Simulation summary

| crystal | space group | functional | calculated band gap [eV] |
|---|---|---|---|
| Li2BaSiTe4 | I-42m | PBEsol | 0.54 |